BN [F-43m], S on N's site next to a vacancy of B, in its lowest form at each charge by HSE06 (remark: not checked against measurements) => shift of the defect formation energy on -1.5% hydrostatic volume change, q = -1, Fermi level pinned at the valence band maximum 233 meV, shift of the defect formation energy on +1.5% hydrostatic volume change, q = -1, Fermi level pinned at the valence band maximum -238 meV, E_f(ε) − E_f(0) for charge state q = -1 with EF at the VBM, biaxial strain ε = -2% in the (001) plane, most favorable orientation 336 meV, E_f(ε) − E_f(0) for charge state q = -1 with EF at the VBM, biaxial strain ε = +2% in the (001) plane, most favorable orientation -721 meV, change in defect formation energy at -1% strain under uniaxial stress along [110] for charge state -1, most favorable orientation, Fermi level at the VBM -39 meV, change in defect formation energy at +1% strain under uniaxial stress along [110] for charge state -1, most favorable orientation, Fermi level at the VBM -273 meV
redox pair [WO2F3(H2O)]⁻ (oxidized form) / [WOF3(OH)2]²⁻ (reduced form) in aqueous solution by LC-ωPBE-D3(BJ)/SMD//B3LYP-D4 with no outer waters and a literature proton hydration energy (remark: the same calculation in ωB97M-V/SMD missed its lab check; the method's mean absolute error on like measurements is 0.44 V) => E⁰ vs. standard hydrogen electrode -0.92 V
Nb-doped Rh Σ5 (310)[001] symmetric tilt grain boundary (fcc), substituting for Rh 2.3 Å from the boundary plane, one solute atom per 0.91 nm² by r²SCAN (remark: this method missed its lab check) => solute segregation energy, referenced to a substitutional site in bulk Rh (negative values favour segregation) -0.14 eV
a free-standing (100) film of 6 cation layers cut from cubic (fluorite, Fm-3m) CeO2, with 3 HF taken up on each face per 29 Å² cell by r2SCAN on r2SCAN+rVV10 geometries (remark: not checked against measurements) => surface energy (mean of both faces, relative to the crystal and free HF at 0 K) -1.22 J/m2, energy relative to bulk cubic fluorite (Fm-3m) and free HF at 0 K -375.1 meV per cation, average adsorption energy E_ads per HF molecule, referenced to the clean slab (negative if favourable) -1.775 eV
diamond cubic silicon, Al in an interstitial position, charge +2, 1 unpaired electron, no free-carrier scattering, 1e20 defects/cm³ by PBEsol (partly with r2SCAN force constants) + T-matrix and Boltzmann transport (remark: the same calculation in r2SCAN missed its lab check on dopants that give free carriers; leaves out scattering by the defect's spin or reorientation) => phonon thermal conductivity degradation (T = 300 K) 30 %, 1/κ_defective − 1/κ_pristine at 300 K 3.2 m K/kW
single interstitial Ag atom in a-Zr2Al2O7, charge +2, Fermi level at mid-gap, mean over cells' lowest sites by HSE06 on r2SCAN geometries (remark: not checked against measurements; a learned potential made the glass) => dissolution energy with respect to a free Ag atom 0.84 eV
La2Si2O7 in the amorphous state, reaction La-O + CH3OH → La-OCH3 + H-O of one molecule with one La-O bond, at one 2.16 Å bond picked for a low transition state and for a low product, with the attacked La bonded to 6 O, and the leaving O to 3 La at angles of 127° and 138° to the bond by PBE0-D3(BJ) on r2SCAN+rVV10 geometries (remark: not checked against measurements; a learned potential made the glass; other bonds change too; the search is unsure in glasses with a metal; the starting state may be no true minimum) => E(pre-reaction complex) − E(empty glass) − E(free molecule) -1.02 eV
elementary step Si3H8* → SiH3SiH2* + SiH3* on the Si-terminated tetragonal WSi2(112) slab bearing 9.6 CO species per nm², 1.24 nm² cell by harmonic transition-state theory on rev-vdW-DF2 (remark: this method missed its lab check on clean surfaces' barriers; the layer has a lower arrangement that the search missed; the surface itself rearranges; counts from the reactant's rearranged layer; the search may have missed a lower arrangement of the layer; may include a further rebuilding of the surface; the layer is metastable; a lower path may have been missed; no saddle, and the path may rise further) => log₁₀ of the reaction probability per gas-surface collision at 300 °C, without blocking by the layer -24.0
hydroxyl-covered α-phase Al2O3(0001), terminal OH 5.1 nm⁻², bridging OH 5.1 nm⁻², etch step *Al + *OH + HCl(g) + H2O(g) → *Al-Cl + H2O(g) + H2O(g) (HCl turning OH into H2O, with H2O as the proton's relay), 1.37 nm² cell by r2SCAN+rVV10 => ΔZPE for co-adsorption of both molecules prior to reaction 0.18 eV, zero-point contribution to ΔE_rxn from separated reactants to separated products 0.06 eV
tetragonal (P42/nmc) Hf0.5Zr0.5O2:Ca with Ca at a cation-site fraction of 6.25% and compensating V_O at an O-site fraction of 3.12%, clamped to the polar phase's (001) plane at -2% biaxial strain, in its own lowest orientation, one quasi-random Hf15Zr15Ca2O62 cell by HSE06 on r2SCAN+rVV10 geometries (remark: the same calculation in r2SCAN+rVV10 missed its lab check; the tetragonal cell is distorted, and is tetragonal only on average) => energy relative to the polar orthorhombic Pca2_1 film -23.0 meV per formula unit
reaction Ti(N(CH3)2)2Cl* → Ti(N(CH3)2)Cl* + N(CH3)2* on Si/Ti-terminated Ti5Si3(0001) by harmonic transition-state theory on r2SCAN+rVV10//rev-vdW-DF2 (remark: the same calculation in rev-vdW-DF2 missed its lab check on barriers; run without spin, with rev-vdW-DF2's change with spin added; the program warned about an electronic state) => log₁₀ of the forward rate constant kf (s⁻¹) at 200 °C 6.7, log₁₀ of the forward rate constant kf (s⁻¹) at 300 °C 7.8, log₁₀ of the forward rate constant kf (s⁻¹) at 400 °C 8.6, base-10 logarithm of the per-site reverse rate constant in s⁻¹ at 300 °C and unit coverages 6.9
amorphous oxide of Ga and Zn in the atomic ratio 1:2, Zn atom (bonded to 4 O; to 5 O without the defect; 3.90 Å from the defect) at an O vacancy holding one H (charge +1; as H on metal; the missing O was bonded to 1 Ga and 3 Zn; nearest metals Ga at 1.8 Å, Zn at 2.0 Å, Zn at 2.3 Å, Zn at 3.1 Å and Ga at 3.4 Å) by LAK on r2SCAN geometries (remark: such values missed their lab check; a learned potential made the glass; includes a lasting rearrangement of the glass) => C_Q (e²qQ/h) of ⁶⁷Zn -17.1 MHz